Formula  System  Theory  Remark  Core-level Hf 4f7/2 binding energy (from the vacuum level of the adsorbate-free surface, calibrated to one measured line) [eV]
hydroxylated m-HfO2(-111) with terminal and bridging OH coverages of 2.3 and 2.3 nm⁻²  surface Hf atom (bonded to 5 O, and to O of the adsorbate; 1.5 Å below the adsorbate-free surface's top heavy atom) beside intact adsorbed MeCHO, surface coverage 0.76 nm⁻²  HSE06 ΔSCF on r2SCAN+rVV10 geometries  its lab check passed, but had no case like this; its calibration, in a metal, may not carry over; a bond of the surface opens; less sure for a transition metal in a compound  21.22